r2SCAN+D3(BJ) predicts that Sn7ZnO8 (Pmm2) (-1.5% biaxial strain in the (001) plane) has a longest O–X distance (X = first-shell neighbor) of 2.233 Å and an out-of-plane strain ε⊥ for the (001) orientation of 0.904 %.

DFT-r2SCAN predicts that BiLiTeO6 (No. 74) (ε_biax = +1.5% in the (001) plane) has a longest O–X distance (X = first-shell neighbor) of 2.111 Å and an out-of-plane strain ε⊥ for the (001) orientation of -1.130 %.

DFT-PBEsol gives hafnium zirconium titanium oxide (HfZrTi2O8) (No. 21) (uniaxial strain ε = -2% along [010]) a longest O–X distance (X = first-shell neighbor) of 2.142 Å and an average Poisson strain of 0.615 %.

DFT-PBEsol gives α-V2O5 (Pmmn) (-0.5% biaxial strain in the (100) plane) a longest O–X distance (X = first-shell neighbor) of 2.014 Å and an out-of-plane strain ε⊥ for the (100) orientation of 0.307 %.

DFT-PBE predicts that tungsten molybdenum oxide (W2MoO9) (No. 65) (uniaxial strain ε = +1.5% along [010]) has a longest O–X distance (X = first-shell neighbor) of 1.936 Å and an average Poisson strain of -0.191 %.

DFT-PBE gives indium gallium oxide (InGa3O6) (No. 8) (uniaxial strain ε = +0.8% along [001]) a longest O–X distance (X = first-shell neighbor) of 2.224 Å and an average Poisson strain of -0.261 %.

DFT-PBE predicts that SnGeSi2O8 (Pm) (+2% biaxial strain in the (010) plane) has a longest O–X distance (X = first-shell neighbor) of 2.169 Å and an out-of-plane strain ε⊥ for the (010) orientation of -1.153 %.

DFT-PBE gives barium titanium oxide (Ba3Ti3O8) (No. 12) (uniaxial strain ε = -1% along [100]) a longest O–X distance (X = first-shell neighbor) of 2.043 Å and an average Poisson strain of 0.218 %.